Simulation summary

| Crystal | Symmetry | Functional | ab-plane hole mass [m0] | Hole effective mass along the c axis [m0] |
|---|---|---|---|---|
| Tl2BeSnSe4 | I-4 | r2SCAN+rVV10 | 0.45 | 0.80 |
| strontium gallium bromide (SrGa₂Br₆) | R3 | r2SCAN+rVV10 | 7.8 | 1.6 |